1. NbKS2 (space group P6_3/mmc): derived from the RPA on the volume (on r2SCAN's orbitals) density (RPA) 4.10 g/cm^3
2. AlHg2AgTe4 (space group I-42m): derived from the RPA on the volume (on r2SCAN's orbitals) density (RPA) 6.67 g/cm^3
3. Rh2CaGe2 (space group I4/mmm): derived from the RPA on the volume (on r2SCAN's orbitals) density (RPA) 7.34 g/cm^3
4. delta-strontium metasilicate: derived from the RPA on the volume (on r2SCAN's orbitals) density (RPA) 3.86 g/cm^3 [measured: SrSiO3 (hexagonal SrSiO3): density = 3.65 g/cm³ (single crystal)]
5. ordered TiGe0.25Si1.75 (space group I2_12_12_1): derived from the RPA on the volume (on r2SCAN's orbitals) density (RPA) 4.442 g/cm^3
6. TaTiC2 (space group R-3m): derived from the RPA on the volume (on r2SCAN's orbitals) density (RPA) 9.92 g/cm^3
7. V (space group Im-3m): derived from the RPA on the volume (on r2SCAN's orbitals) density (RPA) 6.14 g/cm^3 [measured: density = 6110 kg/m³ (cubic, 298 K)]